Task: estimate the hybrid DFT (HSE06) result for Zn on the Ga site next to Ga on the Zn site in monoclinic indium gallium zinc oxide (P2/m, no. 10) (Ga and Zn ordered in rows, charge +1, spin 1/2, about C1 symmetry, nucleus: O with 3 Zn at 1.96 to 2.01 Å and 1 Ga at 2.01 Å, 2.59 Å from the atom with the most spin).
Answer: principal component of A(¹⁷O) with the smallest absolute value 5.10 MHz, intermediate-magnitude principal value of the ¹⁷O hyperfine tensor 5.22 MHz, principal component of A(¹⁷O) with the largest absolute value -53.2 MHz and core-polarization contribution to the ¹⁷O isotropic hyperfine coupling constant 16.7 MHz

Task: estimate the rev-vdW-DF2 result for V_S–V_S (adjacent, same plane) in free-standing 1T-SnS2 monolayer (remark: a carrier spreads over the cell; the same atoms are lower as another defect; such values missed their lab check).
Answer: transition level ε(+/0) measured from the VBM 0.86 eV, transition level ε(+/0) measured down from the CBM 0.62 eV and defect level ε(+1/0) with respect to the vacuum level -6.08 eV

Q: What does transition-state theory on ωB97M-V//r2SCAN+rVV10 give for the reaction O-H* + Ru(dmpd)2 → O-Ru(dmpd)* + Hdmpd (Ru(dmpd)2 = bis(2,4-dimethylpentadienyl)ruthenium) on methylated a-SiO2 (SiOCH model) with 2.8 Si-CH3 and 1.4 OH per nm² (1.45 nm² surface unit cell, gas-phase pressure of 10 Pa) (remark: not checked against measurements; one patch of a glass that a learned potential made; the slab may have a lower form)?
A: The Ea,des of the gaseous product at 250 °C (Arrhenius) is 1.39 eV and the lg(k_des/s⁻¹) for gaseous product desorption, T = 250 °C is 6.5.

Task: estimate the LDA on r2SCAN+rVV10 geometries result for a freestanding HfO2 membrane with (101) faces and 6 cation layers, derived from the tetragonal P42/nmc polymorph (Miller indices refer to a 3.6 × 3.6 × 5.2 Å cell, 1×2 supercell, clean surfaces) (remark: not checked against measurements).
Answer: relative energy of the parent bulk polymorph, referenced to bulk monoclinic P21/c 114.6 meV per cation

Task: estimate the r2SCAN ΔSCF result for a Ga atom (with a share of the trapped electrons; neighbours O at 1.82, 1.85 and 1.89 Å; nearest metal In at 2.89 Å; 1.63 Å from the defect) at an O vacancy (charge 0; the missing O was bonded to 2 In and 1 Ga; nearest metals Ga at 1.6 Å, In at 1.7 Å, In at 2.2 Å, Zn at 3.8 Å and In at 3.9 Å) in amorphous 2:1:1 indium-gallium-zinc oxide (remark: not checked against measurements; a learned potential made the glass).
Answer: ΔBE(Ga 2p) relative to the Ga mean in the defect-free film -0.02 eV

Task: estimate the scalar-relativistic r2SCAN result for a free pair of neutral molybdenum and antimony atoms (lowest-lying state found, classical elastic scattering, repulsive part of the interaction, Mo initially at rest, vs. Sb lab kinetic energy) (remark: not checked against measurements).
Answer: Sn at 227 eV 614 eV Å², Sn at 681 eV 1150 eV Å², Sn at 2269 eV 2110 eV Å² and Sn at 6807 eV 3450 eV Å²

Q: What does B3LYP-D4/C-PCM give for the third transition state in the aqueous cleavage of the Si-H bond of Si-H at a corner of a ten-atom cage cut from silicon and capped with H, as on a (111) face (a cluster model of silicon) by F⁻ (3 further explicit waters, etchant at 1 mol/L, associative path; at this point: 2 H transfers)?
A: The Si-H bond distance (bond to the leaving group) is 3.199 Å and the imag. freq. (abs. value) is 1298 cm-1.

Q: What does r2SCAN+rVV10 give for one C atom on free-standing monolayer h-BN with a divacancy (remark: r2SCAN+rVV10 missed the one such barrier measured; only between two bound sites, not for getting free; the top is a crossing of two spin states, not a saddle)?
A: The barrier to cross the sheet from the site where it first adsorbs is 0.70 eV.

Task: estimate the ωB97M-V//ωB97X-D3(BJ) result for gaseous Mo(NtBu)(NMe2)⁺ (cation of: (tert-butylimido)(dimethylamido)molybdenum) (remark: a ground state's spin is unsure).
Answer: spin multiplicity of the ground state 3

Q: What does r2SCAN with half a core hole give for an O atom (neighbours Ga at 1.86 Å (which has 4 O), Ga at 1.87 Å (5 O), Ga at 1.93 Å (5 O)) in non-crystalline Ga2O3 (quenched structure 4, no defects, broadening of 1 eV, energy axis shifted so the ZnO peak matches experiment) (remark: not checked against measurements; a learned potential made the glass)?
A: The oxygen K-edge photoabsorption cross section at peak 1 of 2 is 1.42 Mb and the O K-edge XAS peak cross-section (peak 2 of 2) is 1.07 Mb.

Task: estimate the HSE06+rVV10 on r2SCAN+rVV10 geometries result for one Y atom on unsupported 1T-PtSe2 monolayer with one missing Pt atom (remark: not checked against measurements; may not be converged; the atom pulls one of the sheet's from its place; a trap on the path costs more to leave; leaving the opening costs more).
Answer: through-sheet diffusion barrier from above, starting at the landing site 4.04 eV and out-of-plane diffusion barrier across the sheet from the bottom side, from the landing site 1.34 eV

Task: estimate the rev-vdW-DF2 result for AlHBr2(ads) → AlBr2(ads) + H(ads) on Al-terminated γ-TiAl(110).
Answer: Al-H separation at the saddle point for the dissociating bond 2.29 Å, ν‡ (magnitude of the imaginary frequency, fixed slab) 124 cm-1, q_ads(TS), net Bader charge -1.59 e and E_ZPE(TS) − E_ZPE(IS) -0.06 eV

Task: estimate the HSE06-D3(BJ)//r2SCAN+rVV10 result for the reaction Al* + 3 F* + 3 CH3OH(g) → Al vacancy + Al(OCH3)3(g) + 3 HF(g) at a top Al atom (originally bonded to 4 F and 2 O) on AlOF in the amorphous phase (for a reconstructed variant of the surface, lateral cell area 1.39 nm²) (remark: r2SCAN+rVV10 missed its lab check on which materials etch; one site of one small amorphous model).
Answer: ΔE_rxn per atom removed (overall reaction) 6.75 eV

Q: What does r2SCAN on HSE06 geometries give for the H interstitial next to Mg at the Al position in alpha-aluminum(III) oxide (R-3c, no. 167) (charge -1, spin 1/2, about C3 symmetry, nucleus: O with 3 Al at 1.82 to 1.91 Å and 1 Mg at 1.99 Å, 2.1 Å from the atom with the most spin, mean of 3 alike) (remark: this charge is never the stable one; the sign means little, as η is near 1)?
A: The nuclear quadrupole coupling constant of ¹⁷O is 2.14 MHz.

Q: What does PBEsol (partly with r2SCAN force constants) + T-matrix give for Pt at the Al position in aluminium nitride (defect charge -3, Pt relaxes away from the ideal site) (remark: not checked against measurements; the defect's scattering is probably a little low; a weak resonance can come from the cell's size)?
A: The resonance frequency for phonon scattering is 1.8 THz.

Q: What does rev-vdW-DF2 give for Cu(C2H5) on Al-terminated θ-CuAl2(001) (remark: this method missed its lab check)?
A: The formation energy relative to Cu(s), CH4(g) and H2(g) is 1.40 eV.